Calculated properties

RuWO4 (I41md); HSE (remark: doubtful: the cell and its end members may not have kept one structure); RuO2–WO2 mixing energy (P42/mnm endmembers as reference): -250.9 meV/atom
RuW3O8 (Immm); GGA-PBEsol (remark: doubtful: the cell and its end members may not have kept one structure); RuO2–WO2 mixing energy (P42/mnm endmembers as reference): -56.97 meV/atom